Computed values

amorphous SiO2, one NH3 molecule, at one cell's bottleneck, in a ring of 12 Si and 12 O atoms, centred 2.2 Å from the nearest atom of the undisturbed glass, closest contact H to O 2.10 Å by transition-state theory on r2SCAN+rVV10 (remark: not checked against measurements; a learned potential made the glass; a lower path may be missing; uncertain by an order of magnitude or more; a real film may be far more permeable) -> log_10 of the 200 °C dilute-gas permeability through that cell, expressed in mol s⁻¹ m⁻¹ Pa⁻¹ -20.7, log_10 of the 400 °C dilute-gas permeability through that cell, expressed in mol s⁻¹ m⁻¹ Pa⁻¹ -18.9, log_10 of the 900 °C dilute-gas permeability through that cell, expressed in mol s⁻¹ m⁻¹ Pa⁻¹ -17.0